Simulation summary

According to DFT-PBEsol, the point defect Ta_Pt in Pt2Al3 in #164 (1 out of 18) has an energy of substitution of 4.75 eV. According to MACE-MPA-0 (machine-learned potential), VNiGe in #11 has a mean atomic volume of 12.9 Å³/atom.